DFT results

- OsAl (Pm-3m), Cl trapped at a vacancy of Os, Cl next to 8 Al and 5 Os, including the vacancy's formation, Cl taken from Cl2 gas, removed Os referred to the pure element: r2SCAN+rVV10 on rescaled r2SCAN geometries (remark: not checked against measurements) solution energy (without zero-point energy) 2.89 eV, solution energy (with zero-point energy from r2SCAN) 2.90 eV
- cubic BaPtSi (P2_13), relaxed using the r2SCAN functional: HSE06 + Boltzmann transport with a constant mean free path (remark: the same calculation in r2SCAN missed its lab check) ordinary weak-field Hall coefficient at 295 K (negative if electron-like) 14.2 ×10⁻¹⁰ m³/C
- CH3CHCH2 adsorbed on the Hf/N termination of HfN(100): detailed balance with unit sticking on optB88-vdW//rev-vdW-DF2 (remark: the same calculation in rev-vdW-DF2 missed its lab check on binding energies; the program warned about an electronic state) log10 of the desorption rate constant in s⁻¹ (200 °C) 5.4, log10 of the desorption rate constant in s⁻¹ (300 °C) 7.4, log10 of the desorption rate constant in s⁻¹ (400 °C) 8.9
- bare TiSi2 (C54) (001), reaction RuCpEt(CO)2 → Ru(C5H5)(CO)2* + Et* (RuCpEt(CO)2 = dicarbonyl(cyclopentadienyl)(ethyl)ruthenium), simulation cell cross-section 1.57 nm²: r2SCAN+rVV10 (remark: the slab has a lower form) Bader charge of the reacting Ti atom at the transition state 1.41 e, Bader charge of the reacting Ru atom at the transition state 0.19 e, Bader charge of the reacting C atom at the transition state -0.39 e
- a single Cu adatom on Mo(110) with Pd in a quarter of its top layer: transition-state theory on PBEsol with r2SCAN+rVV10's prefactor (remark: not checked against measurements; the added element's arrangement is assumed) rate per path of hopping in the easiest direction (25 °C) 63000 s⁻¹, rate per path of hopping in the easiest direction (100 °C) 2e+06 s⁻¹, rate per path of hopping in the easiest direction (250 °C) 1.1e+08 s⁻¹, rate per path of hopping in the easiest direction (400 °C) 9.5e+08 s⁻¹
- 3C-SiC (F-43m), interstitial boron atom, 1×10²⁰ cm⁻³ of defects in the +3 charge state, neglecting phonon-carrier scattering: PBEsol (partly with r2SCAN force constants) + T-matrix and Boltzmann transport (remark: the same calculation in r2SCAN missed its lab check on dopants that give free carriers; the defect's scattering is probably a little low; may not be converged in the phonon mesh) lattice thermal conductivity at 200 K 573 W/(m K), lattice thermal conductivity at 400 K 231 W/(m K), lattice thermal conductivity at 600 K 150 W/(m K)
- β-Si3N4(0001) with 6.0 × 10¹⁴ cm⁻² OH and 6.0 × 10¹⁴ cm⁻² NH, reaction Ru(cymene)(chd) → Ru(cymene)* + chd (Ru(cymene)(chd) = (1,3-cyclohexadiene)(p-cymene)ruthenium), simulation cell cross-section 1.50 nm²: ωB97M-V//r2SCAN+rVV10 (remark: r2SCAN+rVV10 missed its lab check on barriers; a lower path may exist; from a constrained structure, not a true saddle; the slab has a lower form) activation barrier (from the adsorbed state) 3.42 eV, transition-state energy (relative to the separated reactants) 2.40 eV
- ZrO2 (P42/nmc), S on O's site: DD-RSH-CAM (remark: an unsure finite-size correction) transition level above valence band (+6/+2) 3.16 eV, transition level below conduction band (+6/+2) 3.51 eV
- surface-bound CH3CH on silicon-terminated CoSi2(111): RPBE//rev-vdW-DF2 (remark: the same calculation in rev-vdW-DF2 missed its lab check) formation energy (against CH4(g) and H2(g)) 2.05 eV
- bond scission in MoOI3* yielding MoOI2* + I* on hexagonal MoSi2(10-11) terminated by Si atoms: rev-vdW-DF2 (remark: this method missed its lab check; the surface itself rearranges) activation barrier from the adsorbed reactant 0.01 eV
- cubic Cu3Pd (Pm-3m), 1/2[1-10](111) slip, glide plane in the 2.12 Å interlayer gap: PBEsol on r2SCAN geometries (remark: not checked against measurements) unstable stacking fault energy (relaxed only along the normal) 608 mJ/m², fault energy after the whole slip (relaxed only along the normal) 41.8 mJ/m²
- InGaZnO4 (amorphous, low density, 5.24 g/cm³), O atom (bonded to 2 Ga and 1 Zn at 1.83 to 2.03 Å), defect-free, melt-quenched sample 4: HSE06 on r2SCAN geometries (remark: such values missed their lab check; a learned potential made the glass; the sign means little, as η is near 1) quadrupole coupling C_Q of ¹⁷O -4.26 MHz
- oxygen vacancy in amorphous indium–gallium–zinc oxide (In:Ga:Zn atomic ratio 1:2:1): DD-PBE0 (remark: a learned potential made the glass; not checked against measurements; in r2SCAN it would probably ionise first at most sites; a larger cell would probably lower r2SCAN's barrier at some sites) standard deviation over sites of the lowest single-hop barrier (charge 0, the vacancy moves) 0.67 eV
- hydroxyl-terminated α-Al2O3(0001) at a bridging OH coverage of 15.3 nm⁻², surface O atom (bonded to H and Al, and to P of the adsorbate; donating 2 H bonds to O; 0.5 Å above the adsorbate-free surface's top heavy atom) beside intact adsorbed PF5, adsorbed at an areal density of 0.73/nm²: r2SCAN+rVV10 (remark: at best metastable, as a reacted form is lower; a bond of the surface opens) bond length O-H 1.00 Å, bond length O-Al 2.02 Å, bond length O-P (to the adsorbate) 1.78 Å, shortest hydrogen-bond length from H to its acceptor (donated to O) 1.78 Å
- H2SO4-induced splitting of Ga(OH)2(H2O)-NHGa(OH)2(H2O) (GaN model cluster) at its Ga–N bond under aqueous conditions, reactants plus 3 explicit H2O, preformed etchant complex conc. 1 M, incoming group attaches to the metal first: PBE0-D3(BJ)/SMD//B3LYP-D4 (remark: this method missed its lab check; the change with temperature is unreliable; the metal has fewer neighbors than in many solids, so may react far more easily than its film; the metal may hold too few waters; ωB97M-V's barriers on metals are below measured ones; forms with a further bridge, which can be much lower, were left out) log10 of the Eyring rate per bond in s⁻¹ (80 °C, 1 mol/L of preassociated etchant) 3.0, log10 of the Eyring rate per bond in s⁻¹ (160 °C, 1 mol/L of preassociated etchant) 5.0
- amorphous SiO2 with 4.1×10¹⁴ OH/cm², TaCl5 adsorbed, simulation cell cross-section 1.45 nm²: rev-vdW-DF2//r2SCAN+rVV10 (remark: not checked against measurements; one patch of a glass that a learned potential made; the slab has a lower form) molecular adsorption energy (negative if bound) -1.00 eV
- pseudomorphic Pt on monolayer WS2: DFT (PBEsol) (remark: the same calculation in r2SCAN+rVV10 missed its lab check on wetting; the program warned about an electronic state) binding energy per atom of the first monolayer against free atoms (positive if bound) 4.39 eV
- reaction HOI(g) + e⁻ → OH⁺(g) + I(g) + 2e⁻: ωB97M-V//ωB97X-D3(BJ) (remark: not checked against measurements) thermochemical threshold energy at 0 K 14.91 eV
- an isolated pair of neutral Be and Na atoms, lowest electronic state found: scalar-relativistic r2SCAN energy of the next electron configuration found above the lowest (1.2 Å apart) 0.69 eV, energy of the next electron configuration found above the lowest (1.3 Å apart) 0.71 eV, energy of the next electron configuration found above the lowest (1.4 Å apart) 0.79 eV, energy of the next electron configuration found above the lowest (1.5 Å apart) 0.72 eV, energy of the next electron configuration found above the lowest (1.6 Å apart) 0.54 eV, energy of the next electron configuration found above the lowest (1.8 Å apart) 0.16 eV
- surface reaction CH3C(CH3)OH_ads → CH3C(CH2)OH_ads + H_ads on single-crystal Ni(111): harmonic transition-state theory on rev-vdW-DF2 (remark: this method missed its lab check on barriers) log10 of the forward rate constant in s⁻¹ (200 °C) 8.3, log10 of the forward rate constant in s⁻¹ (300 °C) 9.1, log10 of the forward rate constant in s⁻¹ (400 °C) 9.8, log10 of the backward rate constant in s⁻¹ (300 °C, per site at unit coverages) 4.4
- reaction Si3H8* → SiH3SiHSiH3* + H* on Ru/Si-terminated CsCl-type RuSi(110) precovered with 1.2 dmbd per nm², 1.7 nm² cell, dmbd: 2,3-dimethylbutadiene: optB88-vdW//rev-vdW-DF2 (remark: not checked against measurements; an adsorbate has partly split; it may split as it lands; a bond is so stretched that an adsorbate may be little more than its pieces; an adsorbed state may be short-lived) reaction energy (each species adsorbed separately) 0.70 eV
- diamond cubic Si, pair made of a substitutional tin dopant and an interstitial fluorine atom, charge 0, spin 1/2, about Cs symmetry, nucleus: Si with 4 Si at 2.33 to 2.36 Å, 5.44 Å from the atom with the most spin: PBEsol on HSE06 geometries (remark: this charge is never the stable one; probably depends on the cell's size) net spin on the atom (in its Voronoi cell) 0.014 electrons
- LuPd2Si2 (I4/mmm), r2SCAN structure: r2SCAN + SOC ballistic conductance per area (across the (001) plane) 0.831 ×10¹⁵ S/m², ballistic conductance per area (across the (100) plane) 0.578 ×10¹⁵ S/m², ballistic conductance per area (across the (110) plane) 0.555 ×10¹⁵ S/m², ballistic conductance per area (across the (101) plane) 0.632 ×10¹⁵ S/m², ballistic conductance per area (across the (111) plane) 0.578 ×10¹⁵ S/m²
- non-crystalline In–Ga–Zn oxide with [In]:[Ga]:[Zn] = 3:1:2, O atom (neighbours Zn at 1.79 Å (which has 3 O), In at 2.06 Å (5 O), In at 2.06 Å (5 O); 3.19 Å from the defect) at an O vacancy (charge +2; the missing O was bonded to 2 In, 1 Ga and 1 Zn; nearest metals In at 2.1 Å, In at 2.3 Å, Ga at 2.4 Å, Zn at 2.9 Å and Ga at 3.3 Å), 1 eV line broadening, absolute energy scale set by the measured peak of ZnO: r2SCAN with half a core hole (remark: such values missed their lab check; a learned potential made the glass; includes a lasting rearrangement of the glass) onset of the O K-edge absorption (where the cross-section reaches 0.25 Mb) 531.53 eV, centroid of the O K-edge absorption (over 528 to 548 eV) 538.71 eV, peak energy of the O K-edge absorption (1st of 3 peaks) 533.5 eV, peak energy of the O K-edge absorption (2nd of 3 peaks) 534.9 eV, peak energy of the O K-edge absorption (3rd of 3 peaks) 540.7 eV